Calculated properties

When the P_Si-Si_N associate in β-trisilicon tetranitride is calculated with r²SCAN (remark: P_Si–Si_N(-1) can rearrange into a lower defect; P_Si–Si_N can rearrange into a lower defect), the pair binding energy (P_Si⁰ + Si_N¹⁻ → (P_Si–Si_N)¹⁻, positive means attraction) is 5.10 eV.